Simulation summary

elementary step Ir(cyclo[CCHCHCHCH])(COD)* → Ir(COD)* + cyclo[CCHCHCHCH]* over Ir(100), cod: 1,5-cyclooctadiene; r2SCAN+rVV10//rev-vdW-DF2 (remark: this method puts whole depositions too far uphill; an adsorbate's ring lies on the surface, and has nearly left its metal); reaction energy (each species adsorbed separately): 0.32 eV
CHCC* dissociating to CCC* + H* on Al/Cu-terminated θ-CuAl2(101); r2SCAN+rVV10//rev-vdW-DF2 (remark: not checked against measurements; the surface itself rearranges); reaction energy (each species adsorbed separately): 0.61 eV
non-crystalline Si3N4 with areal densities of 4.3 fluorine atoms/nm² and 4.3 NH groups/nm², etch step (*N)2(*NH)SiF + COF2(g) → (*N)2SiF2 + *NH(COF) (COF2 breaking the Si-N back bond (to *NH)), central Si with r(Si–F) = 1.59 Å and r(Si–N) = 1.69, 1.80, 1.84 Å before reaction, scissile bond 1.69 Å, A_cell = 1.16 nm²; RPBE//r2SCAN+rVV10 (remark: not checked against measurements; its edge-sharing tetrahedra may be unusually reactive; one patch of a glass that a learned potential made; one site of one small amorphous model; other bonds change too; the path runs on past a lower adduct; the surface is metastable, as it has a lower form); reaction energy (from the separated reactants to the product): 1.79 eV
decomposition of adsorbed SiF3N(CH3)2 to adsorbed SiF2N(CH3)2 and adsorbed F on silicon-terminated HfSi(210) (indexed with b < c < a); optB88-vdW//rev-vdW-DF2 (remark: not checked against measurements); reaction energy (each species adsorbed separately): -0.92 eV
reaction Al(CH3CH(CH2)CH3)2(Me-amd)* → Al(CH3CH(CH2)CH3)(Me-amd)* + CH3CH(CH2)CH3* on Al-terminated NiAl(100), Me-amd: N,N'-dimethylacetamidinate; rev-vdW-DF2 (remark: this method puts whole depositions too far uphill); reaction energy (each species adsorbed separately): -0.90 eV
the reaction cyclo[CH(Si)CHCHCHCH]* → (Cp)* + Si* on Mo/Si-terminated tetragonal MoSi2(110); r2SCAN+rVV10//rev-vdW-DF2 (remark: not checked against measurements); reaction energy (each species adsorbed separately): -0.37 eV
the reaction Al(C2H5)I2* → Al(C2H5)I* + I* on Al/Cu-terminated η2-CuAl(001) (axes b < c < a); rev-vdW-DF2 (remark: this method puts whole depositions too far uphill); reaction energy (each species adsorbed separately): 0.09 eV
the reaction C2H2* → 2 CH* on Sc/Si-terminated ScSi(010) (axes c < a < b); optB88-vdW//rev-vdW-DF2 (remark: not checked against measurements); reaction energy (each species adsorbed separately): 0.20 eV
GaN(0001) at θ(F) = 0.75 ML with respect to top-layer Ga, ligand transfer F* + SiHCl(CH3)2 → Cl* + SiHF(CH3)2, which hands Cl to a top Ga atom (originally bonded to 3 N and 3 F), A = 1.40 nm² per surface cell; HSE06-D3(BJ)//r2SCAN+rVV10 (remark: not checked against measurements; other bonds change too; the polar slab has an unscreened field); reaction energy (from the most strongly bound state found to the separated products): 1.57 eV
PH2* → PH* + H* on the Si-terminated Mo5Si3(110) surface; rev-vdW-DF2 (remark: not checked against measurements); reaction energy (each species adsorbed separately): 0.07 eV
otherwise H-covered Ge(110), reaction GeH3* + H* → GeH2* + H2(g) (elimination from an adsorbed fragment; the group's H leaves with the other site's H) at two bonded surface atoms (Ge-GeH3 and Ge-H), 1.36 nm² cell; rev-vdW-DF2//r2SCAN+rVV10 (remark: not checked against measurements); reaction energy (to the separated products, at the best site found): 1.31 eV
CH3N* → CH2N* + H* on the Al-terminated Ni2Al3(10-11) surface; RPBE//rev-vdW-DF2 (remark: not checked against measurements); reaction energy (each species adsorbed separately): 0.10 eV
dimerized Si0.5Ge0.5(100)-(2×1) with all dimer atoms singly capped by fluorine, etch step (*Si)GeF3 + *Ge-F → *Si + *Ge + GeF4(g) (GeF4 leaving, with a neighbour's F; once the site has reacted with 2 F2), at the Ge that starts bonded to F at 1.70, F at 1.76, F at 1.76, F at 2.27 and Si at 2.37 Å, whose 2.37 Å bond breaks, 1.22 nm² cell; r2SCAN+rVV10 (remark: not checked against measurements; may include the relief of strain in an etched pit; one random arrangement of the alloy); reaction energy (to the adsorbed products, before desorption): 1.23 eV
the reaction Me-amd* + NH3* → HMe-amd* + NH2* on Co(0001), HMe-amd: N,N'-dimethylacetamidine, Me-amd: N,N'-dimethylacetamidinate; rev-vdW-DF2 (remark: not checked against measurements); reaction energy (each species adsorbed separately): 0.34 eV
Si(110) terminated with one H per outermost Si atom, etch step Cl(g) → Cl (on the site's own Si), with the surface's Si-Si parted (the first reaction of Cl• near the Si-Si chain bond of (*Si)(*SiH)2SiCl), A = 1.25 nm² per surface cell; HSE06-D3(BJ)//r2SCAN+rVV10 with a CCSD(T) cluster correction (remark: not checked against measurements; without the halogen atom's spin-orbit coupling); reaction energy (from the separated reactants to the product): -1.51 eV
bond-breaking step that turns adsorbed TiI2 into adsorbed TiI plus iodine adatom on Si/Ti-terminated Ti5Si3(0001); r2SCAN+rVV10//rev-vdW-DF2 (remark: this method puts whole depositions too far uphill; run without spin, with rev-vdW-DF2's change with spin added; the program warned about an electronic state); reaction energy (each species adsorbed separately): -0.57 eV